HSE06 on r2SCAN geometries run on amorphous InGaZnO₄ (a-InGaZnO₄), O atom (bonded to 1 Ga and 2 Zn; 3.00 Å from the defect) at interstitial H (charge -1; as H on metal; nearest metals Zn at 1.7 Å, Ga at 1.7 Å, Zn at 2.7 Å, Ga at 3.2 Å and Ga at 3.2 Å) (remark: such values missed their lab check; a learned potential made the glass; usually not the lowest form at this charge) finished: oxygen-17 quadrupolar coupling C_Q = 5.64 MHz
r²SCAN run on indium zinc oxide (amorphous, 1 In per 5 Zn), O atom (bonded to 4 Zn; 3.59 Å from the defect) at an O vacancy holding two H (charge +2; as one H on metal and a hydroxyl; the missing O was bonded to 1 In and 3 Zn; nearest metals Zn at 1.9 Å, Zn at 2.2 Å, In at 2.3 Å, Zn at 2.8 Å and Zn at 3.1 Å) (remark: such values missed their lab check; a learned potential made the glass) finished: oxygen-17 quadrupolar coupling C_Q = -2.36 MHz, quadrupole asymmetry parameter η = 0.81
LAK on r2SCAN geometries run on indium gallium oxide (amorphous, 1 In per 2 Ga), O atom (bonded to 1 In and 2 Ga; 3.18 Å from the defect) at an O vacancy holding one H (charge +1; as H on metal; the missing O was bonded to 4 In; nearest metals In at 2.1 Å, In at 2.2 Å, In at 2.3 Å, Ga at 3.3 Å and In at 3.6 Å) (remark: such values missed their lab check; a learned potential made the glass) finished: oxygen-17 quadrupolar coupling C_Q = 4.65 MHz
HSE06 on r2SCAN geometries run on a-In–Ga–Zn–O with cation ratio In:Ga:Zn = 3:1:2, O atom (bonded to 2 Ga and 1 Zn; 3.80 Å from the defect) at interstitial H (charge +1; as a hydroxyl; nearest metals In at 2.6 Å, In at 2.7 Å, Ga at 2.9 Å, In at 3.0 Å and Ga at 3.1 Å) (remark: such values missed their lab check; a learned potential made the glass) finished: oxygen-17 quadrupolar coupling C_Q = -5.24 MHz
LAK on r2SCAN geometries run on a-In–Ga–Zn–O with cation ratio In:Ga:Zn = 2:1:1, O atom (bonded to 4 In; 3.69 Å from the defect) at an O vacancy (charge 0; the missing O was bonded to 4 In; nearest metals In at 1.9 Å, In at 2.2 Å, In at 2.6 Å, In at 2.7 Å and Zn at 3.2 Å) (remark: such values missed their lab check; a learned potential made the glass) finished: oxygen-17 quadrupolar coupling C_Q = -1.24 MHz
LAK on r2SCAN geometries run on amorphous In-Ga-Zn oxide (In:Ga:Zn = 1:1:2), O atom (bonded to 2 Ga and 1 Zn; 3.45 Å from the defect) at interstitial H (charge -1; as H on metal; nearest metals Ga at 1.6 Å, Ga at 2.4 Å, In at 2.4 Å, Zn at 2.5 Å and Zn at 3.2 Å) (remark: such values missed their lab check; a learned potential made the glass; usually not the lowest form at this charge) finished: oxygen-17 quadrupolar coupling C_Q = 5.52 MHz
HSE06 on r2SCAN geometries run on a-In–Ga–Zn–O with cation ratio In:Ga:Zn = 2:2:1, O atom (bonded to 3 In and 1 Ga at 1.86 to 2.41 Å), pristine structure from quench run 8 (remark: such values missed their lab check; a learned potential made the glass) finished: oxygen-17 quadrupolar coupling C_Q = -3.05 MHz